First-principles data

* rhombohedral cesium strontium trifluoride (space group R3̄c), K_Cs, 1-in-6 replacement: r2SCAN+SOC calculated widest gap near the Fermi level 7.136 eV, calculated gap between filled and empty levels 7.136 eV
* monoclinic Ni₅Co₆ intermetallic (space group C2/m): HSE06 hybrid DFT density of states within about 0.4 eV of the Fermi level 0.344 states/eV per atom, spin polarisation near the Fermi level -40.61 %, largest spin moment on one atom 2.134 μB
* tetragonal NiAuIn₄ intermetallic (space group P4/mmm), neutral In_Au, 24-site supercell: DFT-LDA density of states within about 0.4 eV of the Fermi level 0.381 states/eV per atom
* orthorhombic rubidium zinc germanide (Rb₂ZnGe) (space group Cmcm), neutral Liᵢ, 32-site supercell: PBE0 largest spin moment on one atom 0.056 μB
* Ga2Al2AsSb3 (space group Cm): GGA-PBEsol bulk modulus 57 GPa
* orthorhombic rubidium manganese sulfide (Rb₂Mn₃S₄) (space group Ibam), neutral V_S, 36-site supercell: PBEsol+DMFT (remark: not the ground state) largest lasting moment of a d shell in the paramagnet 4.827 μB, largest instantaneous moment of a d shell 4.845 μB
* hexagonal strontium aluminum arsenide (SrAl₂As₂) (space group P6₃/mmc): vdW-DF2 (remark: doubtful: it includes the strain energy of another functional's geometry) formation energy -0.80 eV per atom
* hexagonal sodium iron sulfide (Na₆FeS₄) (space group P6₃mc): DFT-LDA density of states within about 0.4 eV of the Fermi level 0.363 states/eV per atom, spin polarisation near the Fermi level -99.00 %, largest spin moment on one atom 3.339 μB
* hexagonal niobium palladium germanide (NbPdGe) (space group P6̄2m): SCAN (remark: doubtful: the average over energy may be far from the value at the Fermi level itself, and can even change the other way) density of states within about 0.4 eV of the Fermi level 0.692 states/eV per atom
* Pt₈Al intermetallic, (100)-cut slab, film thickness ~8 Å, {110}-oriented with respect to the parent cubic axes, Ni in place of the outermost Pt: r2SCAN meta-GGA density of states within about 0.2 eV of the Fermi level 0.680 states/eV per atom, spin polarisation near the Fermi level -23.98 %, largest spin moment on one atom 1.118 μB
* Sc3RhPd2Ga3 (space group P-62m), (10-10) surface, 6.3 Å film: BEEF-vdW work function 3.76 eV
* trigonal titanium iron sulfide (Ti₃FeS₆) (space group P3̄1c): r2SCAN meta-GGA density of states within about 0.4 eV of the Fermi level 0.473 states/eV per atom, spin polarisation near the Fermi level -39.57 %, largest spin moment on one atom 3.434 μB
* tetragonal Mg₂Pt intermetallic (space group I4/mcm), Mn_Mg, 1-in-16 replacement: HSEsol density of states within about 0.4 eV of the Fermi level 0.261 states/eV per atom, spin polarisation near the Fermi level -3.78 %, net spin moment of the cell 4.689 μB, largest spin moment on one atom 4.485 μB
* TiPdSi (space group Pnma): PBEsol+DMFT largest lasting moment of a d shell in the paramagnet 0.076 μB, largest instantaneous moment of a d shell 1.630 μB
* tetragonal iron aluminum silicide (Fe₄AlSi₃) (space group P4/mmm), neutral V_Al, 32-site supercell: GGA-PBEsol density of states within about 0.4 eV of the Fermi level 0.742 states/eV per atom
* Fr2WBr6 (space group Fm-3m), (111) surface, 12.3 Å film: GGA-PBEsol work function 4.00 eV
* orthorhombic calcium gold silver nitride (Ca₄AuAgN₂) (space group Amm2): r2SCAN meta-GGA formation energy -0.82 eV per atom
* tetragonal Sr₂CuO₂ClI (100) surface (space group I4mm), 7.9 Å thick film: r2SCAN meta-GGA mean distance to the nearest neighbour 2.345 Å, distance between the film's outermost nuclei 7.850 Å, shortest distance between two atoms 1.871 Å
* Hf2Ti2CN3 (space group R3m), neutral N interstitial, 32-atom cell: r2SCAN meta-GGA density of states within about 0.4 eV of the Fermi level 0.313 states/eV per atom
* rhombohedral InAl₂BAs₄ (space group R3m), neutral V_B, 32-site supercell: r2SCAN+rVV10 calculated gap between filled and empty levels 0.000 eV
* trigonal Nb₃MoCo₈ intermetallic (space group P3m1), neutral V_Nb (next to 12 Co, 1 Mo and 3 Nb), 36-atom supercell, referenced to the pure elements: SOGGA (remark: doubtful: it includes the strain energy of another functional's geometry) formation energy 3.80 eV
* orthorhombic Co₂AuSn intermetallic (space group Pmmm), subjected to +1% equibiaxial strain parallel to (100), a {110} plane of the underlying tetragonal lattice: r2SCAN meta-GGA density of states within about 0.4 eV of the Fermi level 0.804 states/eV per atom, spin polarisation near the Fermi level -54.34 %, largest spin moment on one atom 1.592 μB
* orthorhombic magnesium cadmium mercury telluride (Mg₄Cd₅HgTe₁₀) (space group C222): HSE06 hybrid DFT formation energy -0.74 eV per atom
* D03 trimanganese silicide: r2SCAN meta-GGA (remark: doubtful) density of states within about 0.4 eV of the Fermi level 0.851 states/eV per atom
* Sn3Si3N8 (space group C2), neutral Sn vacancy (site 2 of 2), 28-atom cell: r2SCAN meta-GGA net spin moment of the cell 4 μB, largest spin moment on one atom 0.579 μB
* U2O2Te (space group I4/mmm): SevenNet-0 (machine-learned potential) volume 18.9 Å³ per atom
* monoclinic yttrium gold germanide (Y₃Au₂Ge₄) (space group C2/m), (110) slab, 8.0 Å thick film: r2SCAN meta-GGA surface energy 0.96 J/m²
* tetragonal Mn₃Co₄Pt intermetallic (space group P4̄m2): r2SCAN meta-GGA (remark: doubtful) largest spin moment on one atom 3.946 μB
* rhombohedral K₅F₄Cl (space group R3̄m), neutral V_K (site 2 of 3), 40-site supercell: GGA-PBEsol calculated widest gap near the Fermi level 5.159 eV, calculated gap between filled and empty levels 0.000 eV
* strontium indium aluminum telluride (SrInAlTe₄), (100)-cut slab, around 12 Å in thickness, indices relative to the ordered structure's axes, outermost Te exchanged for S: HISS calculated smallest direct gap 2.449 eV
* SrNiSiN (space group P4/nmm), (100) surface, 5.6 Å film: GGA-PBEsol surface energy 1.45 J/m²
* trigonal Hf₅TiC₂N₄ (space group P3̄m1), neutral Ti_Hf (site 2 of 3), 36-site supercell: optB88-vdW density of states within about 0.4 eV of the Fermi level 0.284 states/eV per atom